Simulation summary

monoclinic Cs₂ZnSiS₄ (C2, no. 5) / HSE06 hybrid DFT / calculated direct gap E_g^dir: 4.43 eV / mass density: 3.20 g/cm3 / formation energy with respect to competing phases: -9 meV atom⁻¹
Cs3Al2F9 (R3m) / a fit to the RPA's screening (on r2SCAN's bands) / inverse screening length: 1.37 Å⁻¹